Simulation summary

crystal & symmetry & system & theory & remark & result \\
\hline
monoclinic TiCo2Se3 & P21/m & isolated sheet, 1 layer & HSE & - & valence band maximum below the vacuum level 5.09 eV \\
monoclinic ordered In0.375Ga0.125Al0.5Sb0.125As0.875 & Pm & - & vdW-DF2 & - & atomic volume 28.6 Å³ per atom \\
orthorhombic SrCa2Te3 & Immm & (001) surface plane, 6.8 Å film & HSE12+SOC & - & computed direct gap E_g,dir 1.634 eV \\
tetragonal Ti2WRu & P4/mmm & (110) surface plane, 6.5 Å film & r²SCAN & - & N(E) within ~0.2 eV of E_F 1.383 states/eV per atom \\
tetragonal BaCa3Pd & I4mm & (100) surface plane, 8.6 Å film & r²SCAN & - & avg. NN distance r_NN 2.863 angstrom; extent of the slab's atomic coordinates along the surface normal 6.433 angstrom; separation of the closest pair of atoms 2.780 angstrom \\
Ca5Ag4Zn & P4/mmm & (110) surface, 10.3 Å film & r²SCAN+D4 & - & electron work function 2.88 eV \\
triclinic Cd2Hg4Se3S3 & P1 & - & SOGGA11 & - & computed E_gap 0.66 eV \\
monoclinic Y3Ag2Al7 & C2/m & Ni_Al center (6-fold site), 1 in 21 & HISS & - & N(E) within ~0.4 eV of E_F 0.347 states/eV per atom \\
tetragonal ordered In0.5Ga0.25Al0.25Te & I-42m & (100) surface plane, 4.1 Å film & HISS & - & E_vac − E_CBM 4.62 eV \\
RbCl2F & P4/mmm & - & HSE & - & unit-cell parameter a 3.991 angstrom; c-axis length 7.012 angstrom; density 2.607 g/cm3; avg. NN distance r_NN 2.343 angstrom; separation of the closest pair of atoms 2.028 angstrom \\
OsTlO3 & R-3 & neutral Tl-on-Os antisite, 40-atom cell & r²SCAN & - & avg. 1NN radial relaxation around the defect (+ outward, − inward) 0.293 angstrom; maximum host-atom displacement Δr_max 0.375 angstrom \\
AlCoNiCu & Pmmm & - & optB88-vdW & - & N(E) within ~0.4 eV of E_F 0.853 states/eV per atom; spin polarization around the Fermi energy -34.86 %; maximum site-projected spin moment 0.696 μB \\
hexagonal Nb4ZnC2P & P-6m2 & V_P^{0} center, 32-atom cell & r²SCAN & - & N(E) within ~0.4 eV of E_F 0.374 states/eV per atom \\
orthorhombic ScHfNi & Pnma & - & r²SCAN & - & N(E) within ~0.4 eV of E_F 0.662 states/eV per atom \\
tetragonal TiVMo6 & P4/mmm & Sn_V center, 1 in 4 & HSE & - & N(E) within ~0.4 eV of E_F 0.571 states/eV per atom \\
rhombohedral Sc3C & R-3m & (11-20) surface plane, 6.5 Å film & HISS & - & N(E) within ~0.2 eV of E_F 0.445 states/eV per atom \\
monoclinic ScSb3Se6 & Cm & - & rVV10 & - & computed maximum gap around the Fermi energy 0.332 eV; computed highest occupied to lowest unoccupied eigenvalue gap 0.332 eV \\
A15 Ti3Ir & - & Zn_Ti center, 4.17% Zn & r²SCAN & - & unit-cell parameter a 4.987 angstrom; average distance from the dopant site to its 14 nearest neighbors 2.885 angstrom; volume change per atom -0.544 % \\
Cs2TlMnCl6 & - & (110) slab, about 8 Å thick (on the ordered crystal's own axes) & PBEsol+U & - & magnetization M 0.40 μB per atom \\
tetragonal PrIr2Ge2 & P4/nmm & (100) surface plane, 4.2 Å film & PBEsol+SOC & doubtful & N(E) within ~0.2 eV of E_F 1.720 states/eV per atom \\
orthorhombic Ti3Ga5 & Pmmm & W_Ti center (next to 8 Ga and 4 Ti), 1 in 12 & r²SCAN & - & N(E) within ~0.4 eV of E_F 0.421 states/eV per atom \\
Sc3AuAl2 & - & (110) film, about 10 Å thick, with In for the outermost Al & r²SCAN & - & electron work function 4.30 eV \\
orthorhombic WPd2Pt & Fmmm & - & GGA-PBEsol & - & N(E) within ~0.4 eV of E_F 0.590 states/eV per atom; formation energy referenced to the I4/mmm phases of WPd3 and WPt3 -17.39 meV/atom \\
trigonal K2IrF6 & P-3m1 & - & r²SCAN+D3(BJ)-ATM & - & maximum site-projected spin moment 0.603 μB \\
tetragonal Zr4NbAu3 & P4/mmm & Pd_Au center (8-fold site), 1 in 12 & r²SCAN & - & N(E) within ~0.4 eV of E_F 1.059 states/eV per atom \\
pyrite PdN2 & Pa-3 & (110) surface plane, 6.9 Å film & LDA & doubtful: a label or description may not fit the structure that was computed & electron work function 5.13 eV \\
cubic ScFeIrRh & F-43m & (110) surface plane, 6.5 Å film & BLYP & - & electron work function 3.53 eV \\
rhombohedral BaPbF6 & R-3 & (11-20) surface plane, 11.1 Å film & PBEsol+D3(BJ) & - & E_vac − E_CBM 5.97 eV \\
CuFe2S3 & Pnma & (010) surface, 14.4 Å film & LDA & doubtful: it includes the strain energy of another functional's geometry & surface formation energy 1.08 J/m^2 \\
orthorhombic Hf5C4N & Immm & (010) surface plane, 9.2 Å film & optPBE-vdW & - & N(E) within ~0.2 eV of E_F 0.208 states/eV per atom \\
rhombohedral ordered GaSe0.5S0.5 & R3m & isolated sheet, 4 layers & HSE06@PBE & - & computed direct gap E_g,dir 2.045 eV \\
rhombohedral LaYPS & R3m & V_Y^{0} center, 52-atom cell, from the pure elements & OFR2 & doubtful: it includes the strain energy of another functional's geometry & defect formation enthalpy ΔH_f 3.78 eV \\